Calculated properties

Q: What does r2SCAN meta-GGA give for Ca2MgAg4Zn3 (P-4m2)?
A: The quadrupole coupling size (Mg) is 1.40 MHz and the highest NQR line (Mg) is 0.421 MHz.

Task: estimate the r²SCAN+rVV10 result for C11H7Cl2NS (P21, No. 4).
Answer: quadrupole coupling size (S) 37.9 MHz and highest NQR line (S) 21.0 MHz

Q: What does r²SCAN+rVV10 give for Ba2ZnInN (P21/m, No. 11)?
A: The quadrupole coupling size (In) is 422 MHz, the highest NQR line (In) is 68.3 MHz, the field gradient Vzz (N) is 1.82 ×10²¹ V/m², the field gradient's asymmetry (N) is 0.25, the quadrupole coupling size (N) is 0.899 MHz and the highest NQR line (N) is 0.729 MHz.

Task: estimate the r2SCAN meta-GGA result for LiEuCo4P4 (P4/mmm).
Answer: quadrupole coupling size (Eu) 87.4 MHz, highest NQR line (Eu) 26.2 MHz, field gradient Vzz (Co) 1.64 ×10²¹ V/m², field gradient's asymmetry (Co) 0.95, quadrupole coupling size (Co) 16.6 MHz and highest NQR line (Co) 3.22 MHz